DFT results

SrAl2PtO6 in R-3, No. 148 / PBEsol (remark: doubtful) / me*: 2.03 m_e
RbGaBr6 in P1, No. 1 / SCAN (remark: doubtful) / me*: 2.20 m_e
GaAl4SbAs4 in Imm2, No. 44 / PBEsol / me*: 0.33 m_e
Zn2Si2P3As in C2 / r2SCAN+D3(BJ)+SOC (remark: doubtful) / me*: 0.35 m_e